Calculations on Lu2In4O9 (P-3c1, No. 165) with an optimally tuned hybrid (PBE-based, with a spin-orbit correction) yield an excess of the minimum direct energy gap over E_g as predicted by the optimally tuned hybrid of 0.00 eV.
With an optimally tuned hybrid (PBE-based, with a spin-orbit correction), we obtain for Rb4ZnSbCl3 (Pmn2_1, No. 31) an excess of the minimum direct energy gap over E_g as predicted by the optimally tuned hybrid of 0.00 eV.
Calculations on Rb2NaTlBr6 (Fm-3m, No. 225) with an optimally tuned hybrid (PBE-based, with a spin-orbit correction) yield an excess of the minimum direct energy gap over E_g as predicted by the optimally tuned hybrid of 0.00 eV.
Calculations on Ge2SiC3 (Cmc21) with an optimally tuned hybrid (PBE-based, with a spin-orbit correction) yield an excess of the minimum direct energy gap over E_g as predicted by the optimally tuned hybrid of 0.00 eV.
Calculations on BaCuScS3 (Cmcm, No. 63) with an optimally tuned hybrid (PBE-based, with a spin-orbit correction) yield an excess of the minimum direct energy gap over E_g as predicted by the optimally tuned hybrid of 0.24 eV.
With an optimally tuned hybrid (PBE-based, with a spin-orbit correction), we obtain for cotunnite-type SnCl2 (Pnma) an excess of the minimum direct energy gap over E_g as predicted by the optimally tuned hybrid of 0.26 eV.
With an optimally tuned hybrid (PBE-based), we obtain for KNaB10C2 (I4mm, No. 107) an excess of the minimum direct energy gap over E_g as predicted by the optimally tuned hybrid of 0.13 eV, an optimally tuned α_SR of 27.4 % and a quadratic spread of the Wannier function used to tune the functional of 1.90 Å².
With an optimally tuned hybrid (PBE-based, with a spin-orbit correction), we obtain for SrIF (P6_3/mmc, No. 194) an excess of the minimum direct energy gap over E_g as predicted by the optimally tuned hybrid of 0.00 eV.